Simulation summary

We ran transition-state theory on rev-vdW-DF2//r²SCAN+rVV10 on the reaction O-SnCl* + Sb(SiMe3)3 → O-Sn(Sb(SiMe3)2)* + SiMe3Cl (ligand swap with a co-reactant; following O-H* + SnCl2 → O-SnCl* + HCl; the grafted Sn is bonded to one O and one OH of the surface) on α-cristobalite SiO<sub>2</sub>(101) terminated by 4.9 non-geminal single silanol groups per nm² (surface supercell of 1.63 nm²) (remark: not checked against measurements) and found that its log10(k/s⁻¹) from the adsorbed state at 100 °C is -4.6, its log10(k/s⁻¹) from the adsorbed state at 200 °C is -1.0, its log10(k/s⁻¹) from the adsorbed state at 300 °C is 1.3 and its log10(k/s⁻¹) from the adsorbed state at 400 °C is 3.0.